DFT results

Crystal	Space group	Case	Theory	Remark	Result
GaAuLaCd	F-43m, No. 216	-	SCAN	-	density of electronic states g(E) within roughly 0.2 eV on either side of the Fermi level 0.367 states/eV per atom
Ni4AgAl5	P4/mmm	-	r2SCAN	-	formation energy per atom -0.5 eV atom⁻¹
TiS2	P42/mnm	-	LDA	-	density of electronic states g(E) within roughly 0.2 eV on either side of the Fermi level 0.159 states/eV per atom
AgCsTe	P-6m2, No. 187	-	PBEsol	-	K0 27 GPa
Pd4BaO8	R-3m, No. 166	using the BaNi4O8 cell parameters	LDA	doubtful: a missing or small moment may come from starting with too little spin, or none	computed VBM–CBM gap 0.0 eV
CaMg2Au2	I4/mmm	-	PBEsol	-	lowest ω_opt(Γ) (< 0 if imaginary) 68.18 cm-1
CuV	P4/mmm, No. 123	using the VPt cell parameters	PBEsol	-	density of electronic states g(E) within roughly 0.2 eV on either side of the Fermi level 1.371 states/eV per atom; mean Fermi speed 3.114 10⁵ m/s
Zr3N4	R-3m, No. 166	-	r²SCAN+SOC	-	formation energy per atom -1.8 eV atom⁻¹
SnCa2GeP4	I-4, No. 82	-	HSE06	-	formation energy per atom -0.6 eV atom⁻¹
PdRh3Y4	P4/mmm, No. 123	-	PBEsol	-	density of electronic states g(E) within roughly 0.2 eV on either side of the Fermi level 0.529 states/eV per atom; arithmetic mean of the Voigt and Reuss shear moduli 35.53 GPa; Young's modulus (Voigt–Reuss–Hill average) 96.67 GPa; single-crystal elastic constant C11 162.2 GPa; single-crystal elastic constant C12 87.88 GPa; single-crystal elastic constant C13 95.30 GPa
Rh2MoW	Pmm2, No. 25	-	AM05	-	density of electronic states g(E) within roughly 0.2 eV on either side of the Fermi level 0.757 states/eV per atom
SrNbSbO6	P312	-	PET-OMat-S+D3(BJ) (machine-learned potential)	-	mean atomic volume 15 A^3/atom
AlGa2Ir3	P4/mmm, No. 123	-	SCAN	-	density of electronic states g(E) within roughly 0.2 eV on either side of the Fermi level 0.351 states/eV per atom
TiZr3O8	P-43m, No. 215	-	rigid-ion Morse (force field)	-	mean atomic volume 11 A^3/atom
NbTaGa2Ba2O10	P-1, No. 2	+2.4% biaxial (001) strain at constant perpendicular cell length	HSE06	-	computed direct band gap 4.634 eV
Nb2TiBaO8	P-3m1, No. 164	under uniaxial strain of -3% in the [11-20] direction	DD-r²SCANH	-	computed VBM–CBM gap 5.6 eV
Cu2ZrP2	P-3m1	on the lattice of Cu2ZrAs2	HSE06	-	lowest ω_opt(Γ) (< 0 if imaginary) 88.30 cm-1
B6P2AsSb3	P3m1, No. 156	(10-10) biaxial strain, ε = -1.6%	PBEsol	-	mean atomic volume 15 A^3/atom
Co2FeScC	P4/mmm, No. 123	-	PBEsol	-	net magnetic moment μ 0.2 μB/atom
RbLaSe2	P-3m1	-	PBEsol	-	formation energy per atom -1.7 eV atom⁻¹
B2NP	I-42d, No. 122	(001) biaxial strain, ε = -1.2%	PBEsol	-	computed direct band gap 2.346 eV
ZnLi2Si	F-43m, No. 216	-	PBEsol	-	lowest ω_opt(Γ) (< 0 if imaginary) 226.9 cm-1
Sn2CaK2S4	C2/m, No. 12	(100) biaxial strain, ε = +1.2%	r2SCAN	-	mean atomic volume 31 A^3/atom
AuK2F	R-3m, No. 166	using the Rb2AuF cell parameters	r2SCAN	-	computed direct band gap 2.860 eV
AgAuZrHf	P4mm, No. 99	-	optB86b-vdW	-	formation energy per atom -0.4 eV atom⁻¹
CuNiSrSi	P6_3mc, No. 186	-	PBEsol	-	formation energy per atom -0.4 eV atom⁻¹
GaNaFr2F6	Fm-3m, No. 225	-	PBEsol	without LO-TO splitting	highest Γ-point phonon frequency 473 cm-1
W2Ca3N6	I4/mmm, No. 139	-	PBEsol	-	mean atomic volume 13 A^3/atom
KHBrI	Pm, No. 6	-	r2SCAN	-	static dielectric constant 6
In2Ru	Fddd, No. 70	-	LDA	-	computed VBM–CBM gap 0.0 eV
AlYI4	C2/m, No. 12	using the YGaI4 cell parameters	rVV10	without LO-TO splitting	highest Γ-point phonon frequency 189 cm-1
K2RbCsS2	P4mm, No. 99	-	r2SCAN	-	mean atomic volume 35 A^3/atom